r2SCAN+rVV10 run on NiN8H12O6 (P-3c1) finished: ⟨q_Bader⟩(Ni) = 1.18 e, ⟨q_Bader⟩(O) = -0.58 e, ⟨q_Bader⟩(N) = -0.36 e, ⟨q_Bader⟩(H) = 0.43 e
DFT-r2SCAN run on Co12Ho2P7 (P-6) finished: ⟨q_Bader⟩(Ho) = 1.63 e, ⟨q_Bader⟩(Co) = 0.12 e, ⟨q_Bader⟩(P) = -0.67 e
r2SCAN+rVV10 run on BaCaIr2Si2 (P4mm) finished: ⟨q_Bader⟩(Ba) = 1.04 e, ⟨q_Bader⟩(Ca) = 1.26 e, ⟨q_Bader⟩(Ir) = -1.54 e, ⟨q_Bader⟩(Si) = 0.39 e
DFT-r2SCAN run on BaMg(SeO4)2 (R-3) finished: ⟨q_Bader⟩(Ba) = 1.71 e, ⟨q_Bader⟩(Mg) = 1.79 e, ⟨q_Bader⟩(Se) = 2.97 e, ⟨q_Bader⟩(O) = -1.18 e
DFT-r2SCAN run on double perovskite TiCa2SiO6 finished: ⟨q_Bader⟩(Ca) = 1.62 e, ⟨q_Bader⟩(Ti) = 2.34 e, ⟨q_Bader⟩(Si) = 3.35 e, ⟨q_Bader⟩(O) = -1.49 e
DFT-r2SCAN run on CrIn3S6 (R3) finished: ⟨q_Bader⟩(In) = 1.45 e, ⟨q_Bader⟩(Cr) = 1.44 e, ⟨q_Bader⟩(S) = -0.96 e
DFT-r2SCAN run on Pt7Ga2Sn (I4/mmm) finished: ⟨q_Bader⟩(Pt) = -0.44 e, ⟨q_Bader⟩(Ga) = 0.91 e, ⟨q_Bader⟩(Sn) = 1.27 e
DFT-r2SCAN run on PtY2Se (Cmcm) finished: ⟨q_Bader⟩(Y) = 1.76 e, ⟨q_Bader⟩(Pt) = -1.99 e, ⟨q_Bader⟩(Se) = -1.54 e